First-principles data

We ran r2SCAN+rVV10 on Ca3Bi5 in No. 119 and found that its D(E_F) is 0.43 per eV per atom. We ran DFT (r2SCAN) on YAuOTe in No. 129 and found that its average Bader volume per Y atom is 14.1 Å3, its average Bader volume per Au atom is 20.9 Å3, its average Bader volume per O atom is 13.4 Å3 and its average Bader volume per Te atom is 33.0 Å3. We ran DFT (r2SCAN) on Au4In2SnSb in No. 69 and found that its electric field gradient V_zz at Sb is 2.66 ×10²¹ V/m², its quadrupole asymmetry parameter for antimony is 0.67, its absolute value of eQV_zz/h at the antimony nucleus is 34.9 MHz and its position of the highest-frequency peak in the antimony NQR spectrum is 9.76 MHz. We ran DFT (r2SCAN) on La2Pd3Sn5 in Ibam and found that its DOS at the Fermi level (SOC included) is 0.33 per eV per atom. When tin (Sn) in No. 141 is calculated with DFT (r2SCAN), the Sn 5s contribution to N(E_F) in states per eV per Sn atom is 0.084 and the Sn 5p contribution to N(E_F) in states per eV per Sn atom is 0.47. We ran DFT (r2SCAN) on GaAl3 in No. 47 and found that its real relative permittivity (n² − k²) at 633 nm is -61 and its imaginary part of the dielectric function at 633 nm is 27. When YZrSn in No. 129 is calculated with DFT (r2SCAN), the mean combined spin moment of each Zr atom and the polarization it induces is 0.14 Bohr magnetons. We ran DFT (r2SCAN) on Y2IrAuGa4 in No. 38 and found that its imaginary part of the interband dielectric function at 3 eV is 16 and its imaginary part of the interband dielectric function at 5 eV is 9.8.